monoclinic Zn2Ge2P3Bi in C2 was studied in HSE06, where its formation energy from the elements equals -0.11 eV/atom.
rhombohedral ScInO in R-3m was studied in HSE06, where its formation energy from the elements equals -2.15 eV/atom.
Within PBEsol, CaGa2S3Se in P1 is found to have a formation energy from the elements of -1.07 eV/atom.
cubic HfRuIrAl in F-43m was studied in LDA, where its formation energy from the elements equals -0.98 eV/atom.
Within r²SCAN, orthorhombic NaYLuF7 in Amm2 is found to have a formation energy from the elements of -4.06 eV/atom.
Within r²SCAN+SOC, monoclinic Ba3Rh6Zn2Cd in C2/m (remark: doubtful: it includes the strain energy of another functional's geometry) is found to have a formation energy from the elements of -0.31 eV/atom.
Within MS2, cubic MgZrIrIn in F-43m is found to have a formation energy from the elements of -0.52 eV/atom.
monoclinic AgAuGe2Se2S4 in Cm was studied in HSE06+D3(BJ), where its formation energy from the elements equals -0.21 eV/atom.
Within r²SCAN+rVV10, trigonal ordered Hf0.2Zr0.8Se2 in P-3m1 is found to have a formation energy from the elements of -1.57 eV/atom.
hexagonal CaRhP in P-6m2 was studied in OFR2, where its formation energy from the elements equals -0.98 eV/atom.
Within RPA@r²SCAN, rhombohedral NiHgF6 in R-3 is found to have a formation energy from the elements of -1.41 eV/atom.
Within PBEsol, cubic TaMo2 in Fd-3m is found to have a formation energy from the elements of 0.05 eV/atom.